Q: What does r2SCAN+rVV10 give for the band of the Hf-O stretch of OH bonded to Hf (one mode per cell) at the reacting site after the step (O)2Hf(NEtMe)2* + H2O → (O)2Hf(NEtMe)(OH)* + HNEtMe (earlier: Hf(NEtMe)4 binds at O-H and loses NEtMe as HNEtMe, then the grafted group loses NEtMe as HNEtMe to another O-H) on amorphous SiO2 with 4.1 OH per nm² (1.5 nm² cell) (remark: such values missed their lab check in r2SCAN+rVV10; one small patch, and a learned potential made the glass; the product may have lower forms; less sure, as it couples to atoms that were held)?
A: The harm. freq. is 690 cm^-1 and the harmonic vibrational frequency upon H-to-D isotopic substitution is 664 cm^-1.

Task: estimate the r2SCAN+rVV10 result for a gain peak (mostly the antisymmetric C-H stretch of CH3 bonded to N; the higher in wavenumber of 2 such) in the infrared difference spectrum (after less before, reacting groups only, field normal to the surface, 20 cm-1 line width) of the step Ge-H* + SiMe3(NMe2) → Ge-NMe2* + SiHMe3 on Ge(100)-(2×1)-H phase with all dimers doubly occupied as H–Ge–Ge–H (1.3 nm² cell) (remark: the product may have lower forms).
Answer: harm. freq. 3077 cm^-1

Q: What does rev-vdW-DF2 give for the band of the C-C stretch of CH bonded to two C and Ru (mixed with the bend of CH bonded to two C and Ru; the 3rd highest in wavenumber of 3 such; 2 modes per cell) at the reacting site after the step Si-H* + Ru(EtCp)(dmpd) → Si-Ru(EtCp)* + Hdmpd (dmpd = 2,4-dimethylpentadienyl) on Si(100)-(2×1), with one H on each dimer atom (1.2 nm² cell) (remark: the product may have lower forms)?
A: The intensity-weighted ⟨ν̃_harm⟩ is 1342 cm^-1.

Q: What does HSE06 at r2SCAN's lattice give for Ca at the Zr position paired with N at the O position in monoclinic ZrO₂ (charge +3, at a 3-fold site of O, C1 symmetry, local vibrational mode: the 2nd highest of 3, mainly a stretch of O-N) (remark: its lab check passed, but had no case like this; the structure may be metastable in r2SCAN)?
A: The harm. freq. is 1311 cm^-1.

Task: estimate the r2SCAN+rVV10 result for a gain peak (mostly the antisymmetric C-H stretch of CH3 bonded to In) in the infrared difference spectrum (after less before, reacting groups only, field normal to the surface, 20 cm-1 line width) of the step InMe3 → InMe2* + Me* on Ru(0001) (clean) (1.0 nm² cell) (remark: such values missed their lab check in r2SCAN+rVV10; the product may have lower forms).
Answer: harm. freq. 3122 cm^-1

Task: estimate the HSE06 at r2SCAN's lattice result for P at the Si position paired with Ti at the Hf position in zircon-type HfSiO₄ (charge +1, C2v symmetry, local vibrational mode: the only one) (remark: its lab check passed, but had no case like this; may lie within the host's longitudinal optical band).
Answer: harm. freq. 1143 cm^-1

Q: What does DFT-PBEsol give for the band of the Al-O stretch of OH bonded to Al (mixed with the bend of OH bonded to Al; motion of the slab's own bonds; the higher in wavenumber of 2 such; 2 modes per cell) on AlN(0001) with 0.75 ML OH and 0.25 ML H₂O on the top-layer Al atoms (1.0 nm² cell) (remark: the slab has an unscreened polarization field)?
A: The intensity-weighted ⟨ν̃_harm⟩ is 774 cm^-1.

Task: estimate the r2SCAN+rVV10 result for the band of the umbrella of CH3 bonded to C (mixed with the bend of CH bonded to two C and O; 2 modes per cell) at the reacting site after the step O-AlMe(OiPr)* + H2O → O-Al(OH)(OiPr)* + CH4 (earlier: AlMe2(OiPr) monomer binds at O-H and loses Me as CH4) on amorphous InGaZnO₄ surface model (OH coverage = 6.9 nm⁻²) (1.2 nm² cell) (remark: such values missed their lab check in r2SCAN+rVV10; one small patch, and a learned potential made the glass; the product may have lower forms).
Answer: intensity-weighted ⟨ν̃_harm⟩ 1393 cm^-1

Task: estimate the DFT-PBEsol result for the band of the wag of NH2 bonded to Ga (4 modes per cell) at the reacting site before the step N-H* + HfCl4 → N-HfCl3* + HCl on GaN(10-10), with one NH2 on each top Ga and one H on each top N (1.0 nm² cell).
Answer: intensity-weighted ⟨ν̃_harm⟩ 698 cm^-1

Q: What does r2SCAN+rVV10 give for the band of the bend of CH bonded to two C (the 7th highest in wavenumber of 9 such; one mode per cell) at the reacting site after the step O-H* + SiPh(OMe)3 → O-SiPh(OMe)2* + MeOH on hydroxylated (0001) surface of α-Al₂O₃ at a bridging OH coverage of 15.3 nm⁻² (1.4 nm² cell) (remark: such values missed their lab check in r2SCAN+rVV10; the product may have lower forms)?
A: The harm. freq. is 875 cm^-1 and the harmonic vibrational frequency upon H-to-D isotopic substitution is 681 cm^-1.

Q: What does r2SCAN+rVV10 give for a loss peak (mostly the rock of CH3 bonded to N) in the infrared difference spectrum (after less before, reacting groups only, field normal to the surface, 20 cm-1 line width) of the step NMe2* + H* → HNMe2 (earlier: HNMe2 dissociates at a bond to H) on Ir(111) (clean) (1.0 nm² cell) (remark: such values missed their lab check in r2SCAN+rVV10; the product may have lower forms)?
A: The harm. freq. is 1194 cm^-1.

Q: What does r2SCAN+rVV10 give for the band of the bend of CH bonded to two C and Ru (the 6th highest in wavenumber of 6 such; 3 modes per cell) at the reacting site after the step RuCp2 → Ru(C5H5)* + C5H5* on Rh(111) (clean) (1.0 nm² cell) (remark: such values missed their lab check in r2SCAN+rVV10; the product may have lower forms)?
A: The intensity-weighted ⟨ν̃_harm⟩ is 791 cm^-1 and the harmonic vibrational frequency upon H-to-D isotopic substitution is 610 cm^-1.

Q: What does r2SCAN+rVV10 give for the band of the antisymmetric deformation of CH3 bonded to N (the higher in wavenumber of 2 such; 2 modes per cell) at the reacting site after the step SiMe3(NMe2) → SiMe3* + NMe2* on Cu(111) (clean) (0.9 nm² cell) (remark: such values missed their lab check in r2SCAN+rVV10; the product may have lower forms)?
A: The intensity-weighted ⟨ν̃_harm⟩ is 1484 cm^-1 and the harmonic vibrational frequency upon H-to-D isotopic substitution is 1072 cm^-1.

Q: What does PBEsol at r2SCAN's lattice give for C at the As position paired with a vacancy on the As sublattice in zinc-blende GaAs (charge 0, C1 symmetry, local vibrational mode: the 3rd highest of 3, mainly a stretch of Ga-C)?
A: The harmonic vibrational frequency (64-site supercell, single k-point) is 497 cm^-1.

Task: estimate the HSE06 at r2SCAN's lattice result for N on O's site next to Zn on Sn's site in rutile SnO2 [P42/mnm] (charge +3, C1 symmetry, local vibrational mode: the highest of 3) (remark: its lab check passed, but had no case like this).
Answer: harm. freq. 1371 cm^-1

Q: What does DFT-HSE06 give for N on S's site next to Ta on W's site in 2H-WS2 [P63/mmc] (2H polytype, at the measured lattice, charge -1, Cs symmetry, local vibrational mode: the 2nd highest of 4, mainly a stretch of Ta-N)?
A: The harm. freq. is 613 cm^-1.

Q: What does DFT-PBEsol give for the band of the O-H stretch of hydrogen-bonded OH bonded to Si (2 modes per cell) at the reacting site before the step O-H* + SiMe3(NMe2) → O-SiMe3* + HNMe2 on OH/NH-terminated β-Si₃N₄(0001) (6.0 OH nm⁻², 6.0 NH nm⁻²) (1.5 nm² cell) (remark: such values missed their lab check in r2SCAN+rVV10)?
A: The intensity-weighted ⟨ν̃_harm⟩ is 3273 cm^-1.

Q: What does DFT-r2SCAN give for Be at the Ga position paired with Fe at the Ga position in beta-Ga₂O₃ (charge 0, at a 6-fold site of Ga and a 4-fold site of Ga, C1 symmetry, local vibrational mode: the highest of 2) (remark: its lab check passed, but had no case like this)?
A: The harm. freq. is 898 cm^-1.

Q: What does DFT-r2SCAN give for Hf at the Y position paired with interstitial O in cubic Y₂O₃ [Ia3̄] (charge -2, C1 symmetry, local vibrational mode: the highest of 3, mainly a stretch of Hf-O) (remark: its lab check passed, but had no case like this)?
A: The harm. freq. is 685 cm^-1, the ¹⁸O-labelled mode wavenumber in the harmonic approximation (label replacing the ¹⁶O of the defect) is 675 cm^-1 and the harmonic wavenumber after ¹⁶O → ¹⁸O isotope substitution at an O site 2.53 Å from the defect O atom is 675 cm^-1.

Task: estimate the DFT-HSE06 result for O on Se's site next to a vacancy of Se in 2H-WSe2 [P63/mmc] (2H polytype, at the measured lattice, charge 0, C3v symmetry, local vibrational mode: the highest of 2).
Answer: harm. freq. 581 cm^-1

Q: What does RPBE at r2SCAN's lattice give for O at the As position paired with a vacancy on the Al sublattice in zinc-blende AlAs (charge 0, C3v symmetry, local vibrational mode: the highest of 5, 2-fold degenerate) (remark: the ground state's spin is unsure)?
A: The harmonic vibrational frequency (64-site supercell, single k-point) is 470 cm^-1.

Task: estimate the r2SCAN+rVV10 result for the band of the antisymmetric In-O stretch of O bonded to Hf and three In (mixed with the In-O stretch of O bonded to Hf and two In; one mode per cell) at the reacting site after the step HfCl4 → HfCl3* + Cl* on clean bixbyite In₂O₃(111) (1.8 nm² cell) (remark: such values missed their lab check in r2SCAN+rVV10; the product may have lower forms; less sure, as it couples to atoms that were held).
Answer: harm. freq. 468 cm^-1